Simulation summary

r2SCAN+rVV10 run on As8CdGa6Ge (F-43m) finished: E_f = -0.3 eV per atom
r²SCAN run on Mo9Si (P-4m2), without spin polarization finished: E_f = -0.1 eV per atom
r2SCAN+rVV10 run on NbO4Se (P1) finished: E_f = -1.9 eV per atom
r²SCAN run on AuCs2Sn (I-4c2) finished: E_f = -0.4 eV per atom
r²SCAN run on Au2HfPtSr (C2/m), without spin polarization finished: E_f = -0.9 eV per atom
r²SCAN run on Be3N2 (R-3m) finished: E_f = -0.6 eV per atom; vs measured: Be3N2 (Ia-3): formation enthalpy = -133.4 kcal/mol, or -1.157 eV/atom (298.15 K)
r2SCAN+U run on FeLiO7P2 (P-1) finished: E_f = -2.2 eV per atom
r2SCAN+U run on Fe10Mn4O21 (C2/c) finished: E_f = -1.8 eV per atom
r2SCAN+rVV10 run on Fe4NbZr (F-43m) finished: E_f = -0.1 eV per atom
r²SCAN run on N2TaTi2 (C2/m) finished: E_f = -1.6 eV per atom
r²SCAN run on Zr10RhSnSb4 (I422) finished: E_f = -0.7 eV per atom
r2SCAN+rVV10 run on B2CO6Sb (P1) finished: E_f = -1.9 eV per atom
r²SCAN run on AuMg2 (Pnma) finished: E_f = -0.5 eV per atom
r²SCAN run on B2Y5 (P21/c) finished: E_f = -0.2 eV per atom
r2SCAN+rVV10 run on As2Se7Si (P1) finished: E_f = -0.2 eV per atom
r2SCAN+U run on CoPtGa2O6 (R-3m) finished: E_f = -1.5 eV per atom
r2SCAN+U run on BiCs2Cu3F11 (Pm) finished: E_f = -2.3 eV per atom
r2SCAN+rVV10 run on As2Cr2La (I4/mmm) finished: E_f = -0.8 eV per atom
r2SCAN+rVV10 run on AsOYZn (R-3m) finished: E_f = -2.1 eV per atom
HSE run on O6Ta2Zr (Pbcn) finished: E_f = -3.0 eV per atom
r²SCAN run on HN4SiY3 (P63mc) finished: E_f = -1.6 eV per atom
r²SCAN run on TaVGe2 (Pbam), no spin finished: E_f = -0.2 eV per atom
r²SCAN run on SnSr2Tl2Zn (Cm) finished: E_f = -0.5 eV per atom
r²SCAN run on CuVO3 (Im-3) finished: E_f = -1.8 eV per atom